DFT results

[r2SCAN] brezinaite (Cr3S4) in C2/m: average QTAIM atomic volume of Cr = 9.8 Å^3, average QTAIM atomic volume of S = 21.9 Å^3
[r²SCAN+rVV10] C5H15NO6P2 in P-1: average QTAIM atomic volume of C = 9.2 Å^3, average QTAIM atomic volume of H = 4.8 Å^3, average QTAIM atomic volume of P = 3.4 Å^3, average QTAIM atomic volume of O = 18.0 Å^3, average QTAIM atomic volume of N = 8.5 Å^3